r²SCAN predicts that Y6AlS4 in Cmcm has a bulk modulus of 83 GPa. r²SCAN predicts that SmPdSb in P63/mmc has a bulk modulus of 93 GPa. r2SCAN+U predicts that 4H-Ba0.5Sr0.5MnO3 has a bulk modulus of 137 GPa. r2SCAN+U+rVV10 gives NaNi4(CO3)3(OH)3·3H2O in P63 a bulk modulus of 71 GPa. Measurements on CsNO3 (P31) find a bulk modulus of 19.2 GPa. r²SCAN predicts that cesium nitrate in Pmmn has a bulk modulus of 20 GPa. r²SCAN gives lithium orthoantimonate in P2/c a bulk modulus of 98 GPa. r²SCAN predicts that ZrTaMn in Imma has a bulk modulus of 121 GPa. r²SCAN gives Sc4TiIn5 in P4/mmm a bulk modulus of 76 GPa. r²SCAN gives Nb4GeC2P in P-6m2 a bulk modulus of 218 GPa. r²SCAN gives Nd4MgIr in F-43m a bulk modulus of 53 GPa. r²SCAN predicts that Yb4Mg4Fe3H22 in P-43m has a bulk modulus of 72 GPa. r²SCAN gives SrAs2P in C2/m a bulk modulus of 46 GPa. r²SCAN predicts that Hf2Ta2C3 in C2/m has a bulk modulus of 237 GPa. r²SCAN predicts that NaCd2Zn2As3 in R-3m has a bulk modulus of 46 GPa. r²SCAN predicts that L12 MnZn3 in Pm-3m has a bulk modulus of 96 GPa. r²SCAN gives CaPtSn in Pnma a bulk modulus of 89 GPa.